formula; space group; case; functional; result
Ge5SiN8; No. 166; biaxially strained by -1.6% in the (0001) plane; GGA-PBEsol; "strain energy per atom 10.18 meV/atom; average in-plane stress (σxx + σyy)/2 (tensile > 0) -10.79 GPa"
Ba2ZrTiO6; No. 225; under uniaxial strain of +3% in the [001] direction, other dimensions fixed; LDA; "strain energy per atom 10.95 meV/atom; uniaxial stress σ (positive in tension) 8.866 GPa"